Computed values

Crystal	Symmetry	System	Functional	Remark	Surface energy γ [J/m^2]
RhCo3(311) surface	Pm-3m	6.5 Å thin film	PBEsol	-	2.77
K2Na2HgAs2(11-20) surface	R-3m	8.0 Å thin film	PET-OMAD-S (machine-learned potential)	-	0.27
W4Rh5Zn(110) surface	P4/mmm	7.8 Å thin film	PBEsol	-	3.21
Zr2Ir6B	Fm-3m	(111) surface, 4.6 Å film	r²SCAN	-	2.52
hcp Ba	P63/mmc	(0001) surface, 3.6 Å film	PBEsol	-	0.41
ordered Cd0.5Zn0.5Te(110) surface	Pmc2_1	3.8 Å thin film	PBEsol+D3(BJ)	doubtful: it includes the strain energy of another functional's geometry	0.42
Sc2IrAl(110) surface	P4/mmm	4.7 Å thin film	PBEsol	-	1.55
Sc2S3	Fddd	(001) surface, 21.8 Å film	LDA	doubtful: it includes the strain energy of another functional's geometry	0.69
Mn2VS4(001) surface	C2/m	10.4 Å thin film	vdW-DF-cx	doubtful: it includes the strain energy of another functional's geometry	1.24
Fe6Ge2P(10-10) surface	P-62m	21.8 Å thin film	r2SCAN+rVV10	doubtful: it includes the strain energy of another functional's geometry	1.84
Ba5Ag(101) surface	P4/mmm	8.1 Å thin film	HSE06	doubtful: it includes the strain energy of another functional's geometry	0.38
Y2Ni3Cu(10-10) surface	P6_3/mmc	4.4 Å thin film	r2SCAN+rVV10	-	1.52